Calculated properties

Crystal; Space group; Theory; Remark; Mixing enthalpy with respect to Cm Ga₄PAs₂Sb and Cm Al₄PAs₂Sb [meV per atom]
ordered Al₀.₅Ga₀.₅P₀.₂₅As₀.₅Sb₀.₂₅; Cm, monoclinic; GGA-PBE; doubtful: it includes the strain energy of another functional's geometry; 11.23